DFT results

RhPt$_{5}$ [No. 123], (001)-plane biaxial strain: +3%; r²SCAN; V/N: 15 A^3/atom
Ca$_{5}$Pt$_{4}$ [No. 12], (001)-plane biaxial strain: +1.5%; GGA-PBEsol; V/N: 24 A^3/atom
Ta$_{4}$IrCu$_{3}$Al$_{4}$ [No. 38], 10 GPa; r²SCAN; V/N: 14 A^3/atom
PbHgSeTe [P3m1]; r²SCAN; V/N: 37 A^3/atom